Compound & System & Theory & Result \\
\hline
fourth intermediate in the aqueous cleavage of the Si-N bond of Si(NH2)2(OH)-NHSiH3 (a cluster model of silicon nitride) by HF2⁻ with NH4⁺ & 3 further explicit waters, etchant at 1 mol/L, its parts already together, associative path; at this point: adduct & B3LYP-D4/C-PCM & d(Si–N) for the bond to the leaving group 1.929 Å \\
third transition state in the aqueous cleavage of the Si-N bond of Si(NH2)3-NHSi(OH)3 (a cluster model of silicon nitride) by acid hydrolysis with H3O⁺ & 3 further explicit waters, etchant at 1 mol/L, associative path; at this point: 2 H transfers & B3LYP-D4/C-PCM & d(Si–N) for the bond to the leaving group 1.746 Å; magnitude of the imaginary frequency ν‡ 1081 cm-1 \\
third transition state in the aqueous cleavage of the Si-N bond of Si(NH2)3-NHSiH3 (a cluster model of silicon nitride) by water (helped by acetic acid) & 3 further explicit waters, etchant at 1 mol/L, associative path; at this point: H transfer & B3LYP-D4/C-PCM & d(Si–N) for the bond to the leaving group 1.822 Å; magnitude of the imaginary frequency ν‡ 830 cm-1 \\
first transition state in the aqueous cleavage of the Si-N bond of Si(OH)2-NH in the ring Si(OH)2NH(SiH2NH)2 (a cluster model of silicon nitride) by HF & 3 further explicit waters, etchant at 1 mol/L, associative path; at this point: Si-F forms & B3LYP-D4/C-PCM & d(Si–N) for the bond to the leaving group 1.891 Å; magnitude of the imaginary frequency ν‡ 134 cm-1; forming Si–F bond distance 2.419 Å; attack angle relative to the bond to the leaving group 177 deg \\
fifth intermediate in the aqueous cleavage of the Si-N bond of Si(NH2)2F-N(SiH3)2 (a cluster model of silicon nitride) by water & 3 further explicit waters, in pure water, associative path; at this point: adduct & B3LYP-D4/C-PCM & d(Si–N) for the bond to the leaving group 1.972 Å \\
the first transition state in the aqueous cleavage of the Si-N bond of Si(OH)3-NHSiH3 (a cluster model of silicon nitride) by water (helped by HF) & 3 further explicit waters, etchant at 1 mol/L, associative path; at this point: Si-O forms & B3LYP-D4/C-PCM & d(Si–N) for the bond to the leaving group 1.881 Å; magnitude of the imaginary frequency ν‡ 118 cm-1; forming Si–O bond distance 2.407 Å; attack angle relative to the bond to the leaving group 173 deg \\
the third transition state in the aqueous cleavage of the Si-N bond of Si(NH2)3-NHSiH3 (a cluster model of silicon nitride) by water (helped by HF) & 3 further explicit waters, etchant at 1 mol/L, associative path; at this point: H transfer & B3LYP-D4/C-PCM & d(Si–N) for the bond to the leaving group 1.828 Å; magnitude of the imaginary frequency ν‡ 900 cm-1 \\
the transition state in the aqueous cleavage of the Si-N bond of Si(CH2SiH3)(OH)2-NHSiH3 (a cluster model of SiCN) by water & 3 further explicit waters, in pure water, direct path with no adduct; at this point: Si-O forms, Si-N breaks and 3 H transfers & B3LYP-D4/C-PCM & d(Si–N) for the bond to the leaving group 2.463 Å; magnitude of the imaginary frequency ν‡ 163 cm-1; forming Si–O bond distance 1.883 Å; attack angle relative to the bond to the leaving group 171 deg \\
the third transition state in the aqueous cleavage of the Si-N bond of Si(NH2)2-NH in the ring Si(NH2)2NH(SiH2NH)2 (a cluster model of silicon nitride) by water (helped by H3PO4) & 3 further explicit waters, etchant at 1 mol/L, associative path; at this point: H transfer & B3LYP-D4/C-PCM & d(Si–N) for the bond to the leaving group 1.805 Å; magnitude of the imaginary frequency ν‡ 761 cm-1 \\
third intermediate in the aqueous cleavage of the Si-N bond of Si(NH2)3-NHSiH3 (a cluster model of silicon nitride) by water (helped by ethylenediamine) & 3 further explicit waters, etchant at 1 mol/L, associative path; at this point: adduct & B3LYP-D4/C-PCM & d(Si–N) for the bond to the leaving group 1.746 Å; Si–O distance to the incoming group 1.722 Å; bond angle between the newly attached and departing groups 93 deg \\
transition state of the first step of aqueous silicon–nitrogen bond cleavage by OH⁻ in the silicon nitride model compound Si(NH2)3–NHSi(OH)3 & 3 further explicit waters, etchant at 1 mol/L, associative path; at this point: Si-O forms and H transfer & B3LYP-D4/C-PCM & d(Si–N) for the bond to the leaving group 1.750 Å; magnitude of the imaginary frequency ν‡ 491 cm-1; forming Si–O bond distance 2.098 Å; attack angle relative to the bond to the leaving group 87 deg \\
first intermediate of the wet-etch step in which aqueous H2SO4 breaks the Si-N bond of the silicon nitride cluster Si(NHSiH3)3-NH2 & 3 further explicit waters, etchant at 1 mol/L, its parts already together, associative path; at this point: adduct & B3LYP-D4/C-PCM & d(Si–N) for the bond to the leaving group 2.018 Å; Si–O distance to the incoming group 1.837 Å; bond angle between the newly attached and departing groups 175 deg \\
third activated complex formed as water breaks the Si–N bond of Si(NH2)F2-NH2 (a cluster mimicking silicon nitride) with the help of H3PO4 in an aqueous medium & 3 further explicit waters, etchant at 1 mol/L, associative path; at this point: Si-O forms & B3LYP-D4/C-PCM & d(Si–N) for the bond to the leaving group 1.878 Å; magnitude of the imaginary frequency ν‡ 103 cm-1; forming Si–O bond distance 2.748 Å; attack angle relative to the bond to the leaving group 96 deg \\
second intermediate in the aqueous cleavage of the Si-N bond of SiF3-NHSiH3 (a cluster model of silicon nitride) by HF2⁻ with NH4⁺ & 3 further explicit waters, etchant at 1 mol/L, its parts already together, associative path; at this point: adduct & B3LYP-D4/C-PCM & d(Si–N) for the bond to the leaving group 1.818 Å \\
transition state of the gas-phase reaction Si(CH3)2(N(CH3)2)2 + SiF(OSiH3)3 → SiF(CH3)2(N(CH3)2) + Si(OSiH3)3(N(CH3)2) & singlet path; second reactant: a molecular model of a fluoride; surface modeled: silica & ωB97X-D3(BJ) & length of the breaking Si–N bond 2.31 Å; order of the breaking silicon-nitrogen bond from Mayer analysis 0.35; length of the breaking Si–F bond 2.47 Å; order of the breaking silicon-fluorine bond from Mayer analysis 0.09; forming Si–F bond length 1.72 Å; BO_Mayer(Si–F) of the forming bond 0.77 \\
the fourth transition state in the aqueous cleavage of the Si-N bond of SiF2-NH in the ring SiF2NH(SiH2NH)2 (a cluster model of silicon nitride) by water & 3 further explicit waters, in pure water, associative path; at this point: Si-N breaks & B3LYP-D4/C-PCM & d(Si–N) for the bond to the leaving group 2.443 Å; magnitude of the imaginary frequency ν‡ 155 cm-1 \\